{"formula": "NbSe₄W", "sg": "P6̄m2", "case": "neutral tungsten monovacancy, 24-atom host supercell, chemical potentials taken from the elemental phases", "xc": "PET-OMat-S (machine-learned potential)", "remark": "doubtful: it includes the strain energy of another functional's geometry", "formation energy [eV]": 4.24}
{"formula": "LiIO3", "sg": "P3", "case": "neutral I vacancy, 30-atom cell, from the pure elements", "xc": "TPSS", "remark": "doubtful: it includes the strain energy of another functional's geometry", "formation energy [eV]": 5.85}
{"formula": "Na₂O₄S-III", "case": "neutral oxygen monovacancy (3-fold site), 28-atom host supercell, chemical potentials taken from the elemental phases", "xc": "DFT-PBEsol", "formation energy [eV]": 3.00}
{"formula": "YScSi2O7", "sg": "C2", "case": "neutral O vacancy (site 2 of 4), 33-atom cell, from the pure elements", "xc": "DFT (LDA)", "remark": "doubtful: it includes the strain energy of another functional's geometry", "formation energy [eV]": 6.63}
{"formula": "AsNiRh", "sg": "P4/nmm", "case": "neutral rhodium monovacancy, 24-atom host supercell, chemical potentials taken from the elemental phases", "xc": "DFT-PBEsol", "formation energy [eV]": 0.96}
{"formula": "Ge₅N₈Zr", "sg": "R3̄m", "case": "neutral antisite zirconium on the germanium sublattice (4-fold site), 28-atom host supercell, chemical potentials taken from the elemental phases", "xc": "AM05", "remark": "doubtful: it includes the strain energy of another functional's geometry", "formation energy [eV]": -2.61}
{"formula": "monoclinic HfO₂", "case": "neutral native oxygen interstitial, 24-atom host supercell, Hf-rich regime", "xc": "r²SCAN+SOC", "remark": "doubtful: it includes the strain energy of another functional's geometry", "formation energy [eV]": 7.43}
{"formula": "GeSi2N4", "sg": "Pm", "case": "neutral N vacancy (site 7 of 8), 28-atom cell, from the pure elements", "xc": "DFT-PBE", "remark": "doubtful: it includes the strain energy of another functional's geometry", "formation energy [eV]": 1.98}
{"formula": "AsGa₆P₅", "sg": "P3m1", "case": "neutral phosphorus monovacancy (site 3 of 5), 48-atom host supercell, chemical potentials taken from the elemental phases", "xc": "DFT-PBEsol", "formation energy [eV]": 3.14}
{"formula": "luzonite-type In₀.₂₅Ga₀.₇₅As", "case": "neutral arsenic monovacancy, 32-atom host supercell, chemical potentials taken from the elemental phases", "xc": "PET-OMat-S (machine-learned potential)", "formation energy [eV]": 2.42}
{"formula": "GeSiO4", "sg": "Pmmm", "case": "neutral O vacancy (next to 1 Ge and 2 Si), 36-atom cell, from the pure elements", "xc": "DFT-PBEsol", "formation energy [eV]": 4.78}
{"formula": "BaO₃Zr", "sg": "I4/mcm", "case": "neutral barium monovacancy, 30-atom host supercell, chemical potentials taken from the elemental phases", "xc": "PBE+rVV10L", "remark": "doubtful: it includes the strain energy of another functional's geometry", "formation energy [eV]": 8.66}
{"formula": "K", "sg": "Im-3m", "case": "neutral K interstitial, 32-atom cell, from the pure elements", "xc": "DFT-PBEsol", "formation energy [eV]": 0.55}
{"formula": "Sc4AlN5", "sg": "C2/m", "case": "neutral N vacancy (next to 6 Sc), 30-atom cell, from the pure elements", "xc": "DFT-PBE", "formation energy [eV]": 3.53}
{"formula": "ordered Cs₀.₅K₀.₅Br", "sg": "R3̄m", "case": "neutral oxygen interstitial defect, 28-atom host supercell, chemical potentials taken from the elemental phases", "xc": "DFT-PBE", "formation energy [eV]": 0.91}
{"formula": "Pd", "case": "neutral nitrogen interstitial defect, 27-atom host supercell, chemical potentials taken from the elemental phases", "xc": "MACE-MPA-0 (machine-learned potential)", "formation energy [eV]": 1.40}